Hf6Ir5Rh [P-1], neutral Ir vacancy (next to 8 Hf, 4 Ir and 2 Rh), 24-atom cell
functional: r2SCAN+SOC
D(E) averaged from about 0.4 eV below to about 0.4 eV above E_F: 0.489 states/eV per atom

MoW₆Al [C2/m]
functional: GGA-PBEsol
computed band-gap energy: 0.00 eV

(0001) alpha-Hf surface, 12.5 Å thin film
functional: LDA
workfunction: 4.61 eV
observed: Hf (P63/mmc): work function 3.65 eV

Nb2Pt [I4/mcm], (101) surface, 6.0 Å film
functional: HSE
remark: doubtful: it includes the strain energy of another functional's geometry
surface energy σ: 2.56 J m-2

W3S4Te2 [Cm], sheet, 1 layer
functional: HSE06+D3(BJ)
remark: doubtful
electron affinity χ: 2.99 eV

MgV₂Ga₄ [I4/mmm], substitutional zirconium on the vanadium site (Zr_V), substituted fraction x = 1/8
functional: GGA-PBEsol
remark: doubtful: the cells may be in different spin or electronic states, so their differences needn't come from the stated change
D(E) averaged from about 0.4 eV below to about 0.4 eV above E_F: 0.531 states/eV per atom

(0001) Ti₄Al₃ surface [P6₃/m], 4.5 Å thin film
functional: HSE
workfunction: 4.32 eV

inverse Heusler Fe2CoSi [F-43m]
functional: HISS
computed band-gap energy: 0.00 eV